First-principles data

Sn(110) (I4₁/amd)/Nb₂Se₃(101̄) (P2₁/m) stack
functional: r2SCAN+rVV10
work of separation: 0.65 J/m²
shortest distance across: 2.84 Å
contact potential: -0.34 eV

film of Al₂O₃(100) (C2/m) on KrF₂(112) (I4/mmm)
functional: r2SCAN+rVV10 with HSE06 band edges
valence offset (film less substrate): 2.49 eV
conduction offset (film less substrate): 4.49 eV